Simulation summary

Task: estimate the DFT (r2SCAN) result for Ni migration by the interstitial mechanism in RhSi in Pnma (axes b < a < c).
Answer: Bader charge on Ni at the saddle point -0.40 e, μ(Ni) at the transition state 0 μB, transition-state relaxation volume 12.8 Å³, minimum Ni-Si distance at the transition state 2.12 Å and minimum Ni-Rh distance at the transition state 2.43 Å